At the r2SCAN+rVV10 level, 3R-copper indium oxide shows a density of 6.45 g/cm³, an energy above competing phases of 35 meV/atom and a cohesive energy of 4.48 eV/atom.

At the r2SCAN level, distorted rutile molybdenum dioxide shows a density of 6.47 g/cm³, an energy above competing phases of -102 meV/atom, a cohesive energy of 5.88 eV/atom and a states at Fermi level of 0.16 per eV per atom. Measurements on MoO2 (P21/c) find a density of 6.534 g/cm³ and a cohesive energy of 6 eV per atom (heat of atomization of crystalline solid).

At the BEEF-vdW level, PbInI3 in Cmcm, orthorhombic shows a density of 5.21 g/cm³.

According to r2SCAN, Y2TiSiO7 in Pm, monoclinic has a density of 4.09 g/cm³ and a cohesive energy of 6.91 eV/atom.

At the r2SCAN+D4 level, 1T-HfTe2 in P-3m1 shows a density of 7.62 g/cm³ and a states at Fermi level of 0.097 per eV per atom.

At the r2SCAN level, SrGe3 in Pm-3m, cubic shows a density of 5.71 g/cm³, an energy above competing phases of 348 meV/atom, a cohesive energy of 3.44 eV/atom and a states at Fermi level of 0.17 per eV per atom.

According to PBEsol, LiY2Si2 in P4/mbm, tetragonal has a density of 3.85 g/cm³ and a states at Fermi level of 0.61 per eV per atom.

According to rev-vdW-DF2, antimony telluroiodide in C2/m, monoclinic has a density of 5.87 g/cm³ and an energy above competing phases of 10 meV/atom. In experiments on SbTeI (Pnma), the density is 5.96 g/cm³ (298 K, X-ray).

According to r2SCAN, PaSi3 in Fm-3m (no spin) has a density of 7.48 g/cm³, a cohesive energy of 5.42 eV/atom and a states at Fermi level of 0.632 per eV per atom.

According to r2SCAN+rVV10, Na2SnO2 in Pbca has a density of 4.08 g/cm³, an energy above competing phases of 26 meV/atom and a cohesive energy of 3.90 eV/atom.

According to r2SCAN+rVV10, CaMgGaN in Pmmn, orthorhombic has a density of 3.37 g/cm³, an energy above competing phases of 166 meV/atom, a cohesive energy of 3.67 eV/atom and a states at Fermi level of 0.28 per eV per atom.

At the r2SCAN level, Sr2FeRhO4 in I4/mmm, tetragonal shows a density of 6.10 g/cm³, a cohesive energy of 5.22 eV/atom and a states at Fermi level of 0.25 per eV per atom.

At the r2SCAN level, Rb2VO3F in Cm, monoclinic shows a density of 4.08 g/cm³, an energy above competing phases of 77 meV/atom and a cohesive energy of 4.78 eV/atom.

At the r2SCAN level, Pd3In in P63/mmc, hexagonal shows a density of 11.25 g/cm³, an energy above competing phases of 26 meV/atom, a cohesive energy of 4.15 eV/atom and a states at Fermi level of 0.46 per eV per atom.

At the r2SCAN+rVV10 level, MgTe in P63/mmc shows a density of 4.01 g/cm³ and a cohesive energy of 3.10 eV/atom. In experiments on MgTe (phase not stated), the cohesive energy is 571 kJ/mol, or 2.96 eV per atom (heats of formation). In experiments on MgTe (β, wurtzite, P63mc), the density is 3.81 g/cm³.

According to r2SCAN, Ca4BeSi2N6 in Fddd, orthorhombic has a density of 3.06 g/cm³ and a cohesive energy of 5.10 eV/atom.

According to r2SCAN+rVV10, Pt3Al in Pm-3m, cubic has a density of 17.43 g/cm³, an energy above competing phases of 15 meV/atom, a cohesive energy of 6.19 eV/atom and a states at Fermi level of 0.69 per eV per atom. Measurements on Pt3Al (phase not stated) find a density of 17.453 g/cm³ (X-ray).

According to PBEsol, carbon nitride imide (C2HN3) has a density of 3.24 g/cm³.

At the r2SCAN level, B2 LaTl shows a density of 9.06 g/cm³, an energy above competing phases of -22 meV/atom, a cohesive energy of 3.54 eV/atom and a states at Fermi level of 0.72 per eV per atom.

At the r2SCAN level, barium hydroxychloride in P63mc, hexagonal shows a density of 3.57 g/cm³, an energy above competing phases of 8 meV/atom and a cohesive energy of 4.46 eV/atom.

According to r2SCAN, PdAs2H in Pmna, orthorhombic has a density of 7.06 g/cm³, a cohesive energy of 3.11 eV/atom and a states at Fermi level of 0.21 per eV per atom.

According to r2SCAN, Ac2BiPo in P4/mmm, tetragonal has a density of 8.91 g/cm³, an energy above competing phases of 12 meV/atom, a cohesive energy of 4.27 eV/atom and a states at Fermi level of 0.41 per eV per atom.

At the r2SCAN+D4 level, ScHS in P-6m2, hexagonal shows a density of 3.51 g/cm³ and an energy above competing phases of -73 meV/atom.

According to r2SCAN, K3B6O10Br in R3m, rhombohedral has a density of 2.68 g/cm³, an energy above competing phases of -16 meV/atom and a cohesive energy of 6.01 eV/atom.